Computed values

When a hydroxyl's H at interstitial H (charge +1) in amorphous indium-zinc oxide (1:2 In:Zn) is calculated with r2SCAN meta-GGA (remark: such values missed their lab check, which had only other elements; a learned potential made the glass; some sites aren't minima in HSE06; some sites include a lasting rearrangement of the glass), the mean abs(C_Q) for ²H over the 9 sites whose O is coordinated to 1 In + 2 Zn is 0.257 MHz and the mean ²H abs(C_Q), 6 sites whose O is bonded to 3 Zn is 0.183 MHz. When an H on metal at an O vacancy holding one H (charge +1) in amorphous Ga-Zn oxide (Ga:Zn = 1:2) is calculated with r2SCAN meta-GGA (remark: such values missed their lab check, which had only other elements; a learned potential made the glass; some sites include a lasting rearrangement of the glass), the mean magnitude of the ²H quadrupolar coupling constant C_Q over 21 sites is 0.065 MHz, the ²H quadrupole coupling e²qQ/h (C_Q), smallest magnitude among 21 sites is 0.037 MHz, the maximum magnitude of the ²H quadrupolar coupling constant C_Q over 21 sites is 0.089 MHz, the 1σ variation over 21 sites in the unsigned ²H NMR quadrupolar coupling C_Q is 0.013 MHz, the mean ²H abs(C_Q), 13 sites bonded to 1 Ga and 1 Zn is 0.067 MHz and the mean absolute value of C_Q(H-2) over the 5 sites bonded to 2 Zn is 0.055 MHz. We ran HSE06 on r2SCAN geometries on an H on metal at an O vacancy holding two H (charge +2) in amorphous indium-gallium oxide (1:2 In:Ga) (remark: such values missed their lab check, which had only other elements; a learned potential made the glass; some sites aren't minima in HSE06; some sites include a lasting rearrangement of the glass) and found that its mean magnitude of the ²H quadrupolar coupling constant C_Q over 8 sites is 0.069 MHz, its ²H quadrupole coupling e²qQ/h (C_Q), smallest magnitude among 8 sites is 0.040 MHz, its maximum magnitude of the ²H quadrupolar coupling constant C_Q over 8 sites is 0.094 MHz, its 1σ variation over 8 sites in the unsigned ²H NMR quadrupolar coupling C_Q is 0.017 MHz, its mean absolute value of C_Q(H-2) over the 3 sites bonded to 1 Ga is 0.077 MHz and its mean absolute value of C_Q(H-2) over the 3 sites bonded to 2 Ga is 0.066 MHz. When a hydroxyl's H at interstitial H (charge +1) in amorphous 4:1:1 indium-gallium-zinc oxide is calculated with r2SCAN meta-GGA (remark: such values missed their lab check, which had only other elements; a learned potential made the glass; some sites aren't minima in HSE06; some sites include a lasting rearrangement of the glass), the mean magnitude of the ²H quadrupolar coupling constant C_Q over 30 sites is 0.232 MHz, the ²H quadrupole coupling e²qQ/h (C_Q), smallest magnitude among 30 sites is 0.138 MHz, the maximum magnitude of the ²H quadrupolar coupling constant C_Q over 30 sites is 0.309 MHz, the 1σ variation over 30 sites in the unsigned ²H NMR quadrupolar coupling C_Q is 0.047 MHz, the mean ²H abs(C_Q), 4 sites whose O is bonded to 2 In is 0.228 MHz and the mean abs(C_Q) for ²H over the 4 sites whose O is coordinated to 2 In + 1 Ga is 0.235 MHz. We ran LAK on r2SCAN geometries on a hydroxyl's H at interstitial H (charge -1; with two electrons trapped on metals) in amorphous gallium-zinc oxide (5:1 Ga:Zn) (remark: such values missed their lab check, which had only other elements; a learned potential made the glass; some sites may ionize in a larger cell; some sites aren't minima in HSE06; most sites include a lasting rearrangement of the glass) and found that its mean magnitude of the ²H quadrupolar coupling constant C_Q over 36 sites is 0.246 MHz, its ²H quadrupole coupling e²qQ/h (C_Q), smallest magnitude among 36 sites is 0.095 MHz, its maximum magnitude of the ²H quadrupolar coupling constant C_Q over 36 sites is 0.310 MHz, its 1σ variation over 36 sites in the unsigned ²H NMR quadrupolar coupling C_Q is 0.056 MHz, its mean ²H abs(C_Q), 20 sites whose O is bonded to 2 Ga is 0.250 MHz and its mean abs(C_Q) for ²H over the 6 sites whose O is coordinated to 2 Ga + 1 Zn is 0.208 MHz. When a hydroxyl's H at interstitial H (charge -1; with two electrons trapped on metals) in amorphous 3:1:1 indium-gallium-zinc oxide is calculated with r2SCAN meta-GGA (remark: such values missed their lab check, which had only other elements; a learned potential made the glass; most sites may ionize in a larger cell; some sites aren't minima in HSE06; most sites include a lasting rearrangement of the glass; most sites are probably less stable than at charge +1), the mean abs(C_Q) for ²H over the 4 sites whose O is coordinated to 1 In + 2 Zn is 0.207 MHz. We ran LAK on r2SCAN geometries on a hydroxyl's H at interstitial H (charge -1; with two electrons trapped on metals) in amorphous In-Ga oxide (In:Ga = 2:1) (remark: such values missed their lab check, which had only other elements; a learned potential made the glass; most sites may ionize in a larger cell; some sites aren't minima in HSE06; some sites include a lasting rearrangement of the glass; most sites are probably less stable than at charge +1) and found that its mean ²H abs(C_Q), 14 sites whose O is bonded to 3 In is 0.234 MHz and its mean abs(C_Q) for ²H over the 4 sites whose O is coordinated to 1 In + 1 Ga is 0.245 MHz. We ran HSE06 on r2SCAN geometries on an H on metal at an O vacancy holding one H (charge +1) in non-crystalline In2O3 (remark: such values missed their lab check, which had only other elements; a learned potential made the glass; some sites include a lasting rearrangement of the glass) and found that its mean magnitude of the ²H quadrupolar coupling constant C_Q over 21 sites is 0.048 MHz, its ²H quadrupole coupling e²qQ/h (C_Q), smallest magnitude among 21 sites is 0.025 MHz, its maximum magnitude of the ²H quadrupolar coupling constant C_Q over 21 sites is 0.067 MHz, its 1σ variation over 21 sites in the unsigned ²H NMR quadrupolar coupling C_Q is 0.012 MHz, its mean absolute value of C_Q(H-2) over the 15 sites bonded to 2 In is 0.049 MHz and its mean absolute value of C_Q(H-2) over the 5 sites bonded to 3 In is 0.044 MHz.